Computed values

- single W atom adsorbed on the Al(111) surface at a biaxial tensile strain of 1.5%: r2SCAN+rVV10 (remark: not checked against measurements) lowest hopping diffusion barrier 0.368 eV, E_exch, barrier for swapping with a top-layer atom 0.127 eV
- α-Al2O3 in No. 167, Ge substituting for Al paired with Hf substituting for Al, charge -1, spin 1/2, about C3 symmetry, nucleus: O with 2 Al at 1.78 to 1.79 Å and 1 Hf at 2.00 Å, 2.66 Å from the atom with the most spin, mean of 3 alike: r2SCAN on HSE06 geometries ¹⁷O CQ -3.48 MHz, local spin population from Voronoi analysis 0.023 electrons
- beta-Ga2O3 in C2/m, Sr on Ga's site, on the Ga site with 6 O neighbours at a mean 2.00 Å, net spin 1 μB at charge 0 and 0 μB at charge -1: DFT (r2SCAN) (remark: the same atoms are lower as another defect; this method missed its lab check) acceptor level (0/1−) above Ev 0.27 eV, acceptor level (0/1−) below Ec 2.75 eV
- a-GaZnO (Ga:Zn = 1:2), O atom (bonded to 1 Ga and 2 Zn; 3.47 Å from the defect) at an O vacancy (charge 0; the missing O was bonded to 1 Ga and 2 Zn; nearest metals Zn at 1.3 Å, Ga at 1.6 Å, Zn at 1.7 Å, Zn at 3.4 Å and Ga at 3.5 Å): DFT (r2SCAN) (remark: not checked against measurements; a learned potential made the glass; with the core hole its sign may differ) O 1s binding energy shift without final-state effects, relative to the O average in the defect-free film -0.46 eV, initial-state O 1s core-level binding energy shift relative to the same atom in the defect-free structure -0.16 eV
- the gas-phase ion-pair formation e⁻ + Sc(tBu)Cl2 → Sc(tBu)Cl⁺ + Cl⁻ + e⁻: ωB97M-V//ωB97X-D3(BJ) (remark: not checked against measurements) thermodynamic threshold (T = 0 K) 7.53 eV
- OH-terminated α-cristobalite SiO2(101) with 4.9 single Si-OH groups per nm², band of the antisymmetric deformation of CH3 bonded to O (6 modes per cell) at the reacting site after the step O-H* + Si(nPr)(OMe)3 → O-Si(OMe)3* + C3H8, 1.6 nm² per periodic cell: rev-vdW-DF2 (remark: such values missed their lab check in r2SCAN+rVV10; the product may have lower forms) intensity-weighted centroid of the harmonic frequencies 1444 cm⁻¹
- triclinic ordered GeSe0.25S0.75 in No. 2, Cu in an interstitial position, chemically ordered alloy: DD-RSH-CAM (remark: a lower state may be missing; this method missed its lab check) upper limit of the stable charge-state range 1 e, lowest stable charge state q -1 e
- the reaction Ru(hfac)2(CO)2* → Ru(CF3C(O)CC(CF3)O)(hfac)(CO)2* + H* on Ru(0001) precovered with 3.8 CO per nm², 1.59 nm² cell, hfac: hexafluoroacetylacetonate: RPBE//rev-vdW-DF2 (remark: the barrier may be too high, as the path starts above the reactants' lowest state) ΔETS relative to the clean surface (gas-phase reference for both) 1.67 eV
- p(2×2) asymmetric-dimer phase of clean Si0.5Ge0.5(100), N atom (in C6H18N3Sn; bonded to 2 C and Sn; one of 2 alike) of reacted Sn(NMe2)4 (split into C6H18N3Sn (on Ge and Si) and C2H6N (on Si)), adsorbate coverage of 0.82 per nm²: PBEsol ΔSCF on r2SCAN+rVV10 geometries (remark: its lab check passed, but had no case like this; one random arrangement of the alloy; other products may be lower) N 1s core-level binding energy (CLBE, from the surface's pre-adsorption vacuum level, aligned to one measured peak) 403.19 eV
- monoclinic ZrO2 in No. 14, La substituting for Zr paired with the O vacancy, charge 0, spin 1/2, on the O site with 3 Zr at a mean 2.09 Å, about C1 symmetry, nucleus: Zr with 7 O at 2.04 to 2.29 Å, 3.46 Å from the atom with the most spin: r2SCAN on HSE06 geometries local spin population from Voronoi analysis 0.006 electrons
- a-GaZnO (Ga:Zn = 5:1), O atom (bonded to 2 Ga and 1 Zn; 3.05 Å from the defect) at an O vacancy holding two H (charge +2; as one H on metal and a hydroxyl; the missing O was bonded to 3 Ga; nearest metals Ga at 1.8 Å, Ga at 1.8 Å, Ga at 2.5 Å, Ga at 3.3 Å and Ga at 3.4 Å): DFT (r2SCAN) (remark: not checked against measurements; a learned potential made the glass; without the cell's charged background, about 0.2 eV higher per unit of positive charge; with the core hole its sign may differ) O 1s binding energy shift without final-state effects, relative to the O average in the defect-free film 0.70 eV, initial-state O 1s core-level binding energy shift relative to the same atom in the defect-free structure 0.12 eV
- a-Co50Ta50, melt-quench amorphous model, initially aligned spins, no thermal disorder, ρ = ρ↑ρ↓/(ρ↑ + ρ↓): r2SCAN + Kubo-Greenwood on PBEsol geometries (remark: the same calculation in PBEsol missed its lab check on glasses; spin mixing could raise it; some moments ended antiparallel, which may not be the lowest order; this functional tends to overestimate metals' moments; a learned potential made the glass) residual (temperature-independent) part of the resistivity 163 μΩ-cm
- monoclinic InGaZnO4 in No. 10, Li substituting for Zn paired with Li substituting for Zn, Ga and Zn ordered in rows, charge -1, spin 1/2, about Cs symmetry, nucleus: O with 1 Ga at 1.89 Å and 2 Li at 2.01 Å, with the most spin: hybrid DFT (HSE06) ¹⁷O Fermi contact term -45.1 MHz, ¹⁷O anisotropic HFCC A_aniso (A∥ = A_iso + 2A_aniso) -130 MHz, ¹⁷O CQ -15.0 MHz, asymmetry parameter of the electric-field-gradient (EFG) tensor 0.41, local spin population from Voronoi analysis 0.874 electrons, local s-channel spin population (PAW-sphere projection) 0.012 electrons
- a-InGaZnO (In:Ga:Zn = 3:2:1), metal with a share of the trapped electrons at an O vacancy holding one H (charge -1; with two electrons trapped on metals): r2SCAN ΔSCF (remark: not checked against measurements; a learned potential made the glass; most sites may ionize in a larger cell; some sites include a lasting rearrangement of the glass; most sites are probably less stable than at charge +1) 1-standard-deviation spread of the Ga 2p XPS chemical shift over the 18 sites at which that atom is gallium 0.29 eV, 1-standard-deviation spread of the In 3d XPS chemical shift over the 39 sites at which that atom is indium 0.29 eV
- reaction SiH3CH3* → CH3* + SiH3* on Si-terminated NbSi2(10-12) precovered with 3.9 N(CH3)2 per nm², slab cell with a surface area of 1.53 nm²: harmonic transition-state theory on r2SCAN+rVV10//rev-vdW-DF2 (remark: the same calculation in rev-vdW-DF2 missed its lab check on clean surfaces' barriers; the surface itself rearranges; the layer rearranges into a higher form than its reference, and a lower one may exist) base-10 logarithm of the per-site reverse rate constant in s⁻¹ at 300 °C and unit coverages -6.2, log10(reaction probability per collision from the gas) at 300 °C, site blocking by the layer ignored -19.2
- rutile SnO2 in P42/mnm, Zn on Sn's site, charge -1, spin 1/2, about Cs symmetry, nucleus: Sn with 6 O at 2.01 to 2.08 Å, 4.69 Å from the atom with the most spin: hybrid DFT (HSE06) (remark: the isotropic part lacks core polarization) smallest-magnitude principal value of the ¹¹⁹Sn hyperfine tensor 15.6 MHz, intermediate-magnitude principal component of the tin-119 hyperfine interaction 15.6 MHz, largest-magnitude ¹¹⁹Sn A-tensor principal component 16.7 MHz
- otherwise H-covered Si0.75Ge0.25(001)-2×1, reaction Ge2H6(g) → GeH3* + GeH3* (dissociative adsorption) at the two atoms of one dimer (bare Si and bare Si), 2.41 nm² cell: r2SCAN+rVV10 (remark: a structure isn't fully relaxed; one random arrangement of the alloy) change in activation energy on including ZPE, with the adsorbed state as the initial state -0.06 eV, ΔE_ZPE of the TS with respect to the separated reactants -0.05 eV
- Mg/Nb co-substituted Pca2₁ Hf0.5Zr0.5O2 (Mg on 6.25% of cation sites, Nb on 12.5% of cation sites), fully relaxed Hf13Zr13Nb4Mg2O64 supercell, one special quasi-random structure: r2SCAN+rVV10 (remark: not checked against measurements) ⟨ε∞⟩ 5.02
- tetragonal W2N in No. 141, unsupported (001) film with a thickness of 0.79 nm, made, 12 atomic layers, W planes terminating both faces, slab boundary 0.14 Å above the next N layer, 300 K, current along the in-plane ⟨100⟩ axis of higher conductance: RPBE on rescaled r2SCAN geometries (remark: not checked against measurements) ballistic conductance per unit width 7.89 G₀/nm, area-specific ballistic conductance G_bal/A 0.771 ×10¹⁵ S/m², ballistic conductance per unit area relative to bulk 0.873, electrical conductivity normalized to the bulk value for the same constant relaxation time 0.947
- reaction Al(CH3)2Cl* → Al(CH3)Cl* + CH3* on Al/Ni-terminated NiAl(110) precovered with 3.0 Me-amd per nm², 1.64 nm² cell, Me-amd: N,N'-dimethylacetamidinate: optB88-vdW//rev-vdW-DF2 (remark: the same calculation in rev-vdW-DF2 missed its lab check on clean surfaces' barriers; any barrier to entering the layer is left out) transition-state level on the energy profile, with the gas-phase reactant as zero 0.29 eV
- IrSi in Pnma, Ta migration by the vacancy mechanism, on Ir's site, paired with a vacancy of Ir, axes b < a < c, rich limits set by the pure elements or spontaneous vacancies, ignoring other compounds: PBEsol on r2SCAN geometries (remark: the same calculation in r2SCAN missed its lab check; an upper bound; diffusion in real samples may be far faster) Q with thermal equilibrium vacancies (Ir-rich limit) 4.93 eV, Q with thermal equilibrium vacancies (Si-rich limit) 3.47 eV
- P on Si's site with added H near the SiO2/Si(001) interface, model 3, z = 7.7 Å into Si, with z = 0 at interface 1: HISS (remark: one site in one model; the passivant doesn't stay bonded at the defect; not checked against measurements) dissociation energy for release of a free H atom, defect charge q = 0 in both initial and final states 1.60 eV, binding energy relative to an isolated H atom with the Fermi level at Si midgap (positive = bound) 0.92 eV, BE relative to gas-phase atomic H (EC − EF = 0 in Si, positive = favorable binding) 1.60 eV
- the product complex of the gas-phase ligand exchange PtH(CH3)2Cp + AlH3 → PtH2(CH3)Cp + AlH2(CH3), singlet: PBE0-D3(BJ)//ωB97X-D3(BJ) (remark: not checked against measurements) H_rel (298 K, separated reactants as zero) -119.1 kJ/mol
- tetragonal ordered AlSb0.5As0.5 in No. 115, N substituting for As, chemically ordered alloy: DD-RSH-CAM shortest N–Al bond length, q = 0 2.03 Å, N dopant offset from the lattice site at q = 0 0.01 Å
- monolayer ZrSe2 on a polar monolayer of CuBiP2Se6, √3×√3 on 1×1 cells, rotated by 30°, the polar layer strained to fit, the polar layer's dipole towards ZrSe2, which lies on its side with the Cu: rev-vdW-DF2 (remark: not checked against measurements) conduction band edge difference (ZrSe2 minus polar layer) -0.807 eV, conduction band edge Ec of ZrSe2 with respect to the vacuum level beneath the polar layer -5.509 eV
- 3R-MoS2 in No. 160, Bi substituting for S, substitutional site 3a, coordination number 3 with Mo ligands, mean bond length at the site 2.40 Å: r2SCAN+rVV10 with HSE06 band edges (remark: this method missed its lab check) upper limit of the stable charge-state range 0.00 e, lowest stable charge state q -1 e
- a-GeSe, reaction Ge-Se + H2 → Ge-H + H-Se of one molecule with one Ge-Se bond, lowest obtained in a survey of bonds of the same type: r2SCAN on r2SCAN+rVV10 geometries (remark: the same calculation in r2SCAN+rVV10 missed its lab check on reaction energies; a learned potential made the glass) ΔE_rxn (vs. free molecule + empty glass, negative = favourable) 0.18 eV
- gaseous Hf(C8H13O3)4 (C8H13O3 has SMILES CC([O-])=CC(=O)OC(C)(C)C), of the crystal in space group I41/a, Z = 2 (primitive cell), hypothetical packing adopted from the Zr analogue: rev-vdW-DF2 lowest harmonic vibrational wavenumber 8 cm⁻¹
- amorphous SiO2 with one OH group to six Si (modelled as Si36O75H6), reaction Si-O + HBr → Si-Br + H-O of one molecule with one Si-O bond, at one 1.61 Å bond picked as typical, with the attacked Si bonded to 4 O, and the leaving O to 2 Si at an angle of 170° to the bond: r2SCAN on r2SCAN+rVV10 geometries (remark: barely checked against measurements; the glass is a bond-switching model; probably about 0.2 eV too low, to judge by coupled cluster on molecules; the attacked bond doesn't fully break; a higher saddle may lie on the way) energy of the activated complex relative to the free gas and the bare glass 2.17 eV, Ea (from the molecule's lowest state next to the bond) 2.08 eV
- the aqueous cleavage of the Si-O bond of Si(CH3)(OH)2-OSi(OH)3 (a cluster model of a low-k organosilicate) by H2F3⁻, 3 further explicit waters, etchant at 1 mol/L, associative path: ωB97M-V/C-PCM//B3LYP-D4 (remark: this method missed its lab check) Gibbs free energy of the reactant complex relative to the separated reactants at 25 °C 1.9 kJ/mol, free energy of TS1 with respect to the isolated reactants at 25 °C (Si–F formation with 2 H transfers) 68.1 kJ/mol, ΔG(INT1, adduct) at 25 °C relative to separated reactants 65.2 kJ/mol, ΔG of the second intermediate vs. separated reactants (adduct, 25 °C) 48.8 kJ/mol, Gibbs free energy of TS3 (Si-O bond cleavage) relative to the separated reactants at 25 °C 53.3 kJ/mol, G_rel of the product complex (25 °C, reference: infinitely separated reactants) -0.4 kJ/mol
- tetragonal MoSi2 in No. 139, Sc substituting for Mo, Δμi ≤ 0 and vacancy E_f ≥ 0 as the only bounds on the rich limits, no limits from other compounds: RPBE on r2SCAN geometries (remark: not checked against measurements; may not be converged with the cell's size) defect formation energy of dissolved Sc, Mo-rich chemical potentials, bulk Sc reference 1.66 eV, defect formation energy of dissolved Sc, Si-rich chemical potentials, bulk Sc reference 0.28 eV
- zinc-blende GaAs in No. 216, Cr substituting for Ga, charge -1, spin 2, about Cs symmetry, nucleus: Ga with 4 As at 2.41 to 2.46 Å, 4.07 Å from the atom with the most spin, mean of 2 alike: hybrid DFT (HSE06) (remark: the isotropic part lacks core polarization) principal value of A(⁶⁹Ga) closest to zero 23.5 MHz, ⁶⁹Ga A-tensor eigenvalue of intermediate magnitude 23.5 MHz, largest-magnitude principal value of the ⁶⁹Ga hyperfine tensor 25.6 MHz